DFT results

Crystal & Space group & Case & Functional & Remark & Result \\
\hline
EuDyCuS3(001) slab & No. 62 & terminated by half a plane of Eu, with S beneath & r2SCAN meta-GGA & - & outer atoms move out from slab middle (Eu) -0.51 Å \\
wurtzite zinc oxide & - & Li-vacancy pair (LiZn–VO) & PBE0 & Li_Zn probably holds its hole too weakly here & binding energy (positive if they attract) (Li_Zn(-1) + v_O(+2) → Li_Zn–v_O(+1)) 1.40 eV; binding energy (positive if they attract) (Li_Zn(-1) + v_O(0) → Li_Zn–v_O(-1)) 0.21 eV \\
ordered Hf0.5Zr0.5O2 & No. 7 & hafnium–oxygen divacancy (VHf–VO), ordered alloy structure & PBE0 & - & transition level above valence band (-2/-3) 5.39 eV \\
Rh2Al5 & P63/mmc & dilute Sn solute & r2SCAN meta-GGA & it replaces Al; with a chemical potential of -0.3 eV for the replaced atom & heat of solution from its element 0.90 eV \\
Nd2Zn5Sn(010) slab & No. 63 & terminated by half a plane of Sn, with 2 Nd beneath & r2SCAN meta-GGA & - & work function 3.6 eV \\
Sr3CaMn2O8(001) slab & No. 99 & O-terminated, with Sr, MnO2 and Sr beneath, from the bulk band edges & HSE06 hybrid DFT & - & electron affinity 2.1 eV \\
potassium tetrabromoindate & No. 52 & Sn-for-In substitution (SnIn) & r2SCAN+rVV10 with HSE06 band edges & - & emission width at 300 K (hole capture at charge 0) 0.55 eV \\
zinc tantalate(110) slab & No. 44 & terminated by half a plane of O, with O and Ta beneath & r2SCAN meta-GGA & - & filled surface states above valence top 0.11 eV; tensile surface stress averaged over directions -2.6 N/m \\